Calculated properties

alpha-quartz silica, pair made of a phosphorus substitutional on silicon and a phosphorus substitutional on silicon (P_Si–P_Si), net spin 1 μB at charge -1 and 0 μB at charge -2, in a metastable form at charge -1 by r2SCAN meta-GGA (remark: one charge is never the lowest (negative U)) -> mass-weighted displacement ΔQ between the charge states (-1/-2) 8.76 amu^½ Å, largest displacement of an atom between the charge states (-1/-2) 0.92 Å
diamond-cubic germanium (space group #227), pair made of sulfur on a lattice site and carbon on a lattice site (S_Ge–C_Ge), net spin 1 μB at charge +1 and 0 μB at charge 0 by HISS -> mass-weighted displacement ΔQ between the charge states (+1/0) 1.55 amu^½ Å, largest displacement of an atom between the charge states (+1/0) 0.07 Å
zinc blende gallium phosphide (space group #216), palladium substitutional on gallium (Pd_Ga), net spin 2 μB at charge +1 and 3 μB at charge 0 by HSE06 hybrid DFT (remark: the spin is unsure) -> mass-weighted displacement ΔQ between the charge states (+1/0) 1.55 amu^½ Å, largest displacement of an atom between the charge states (+1/0) 0.08 Å
baddeleyite (zirconia), beryllium substitutional on zirconium (Be_Zr), net spin 0 μB at charge 0 and 1 μB at charge -1, in a metastable form at charge -1 by HISS (remark: it has rearranged away from the named sites; the same atoms are lower as another defect; one charge is never the lowest (negative U)) -> mass-weighted displacement ΔQ between the charge states (0/-1) 6.25 amu^½ Å, largest displacement of an atom between the charge states (0/-1) 0.89 Å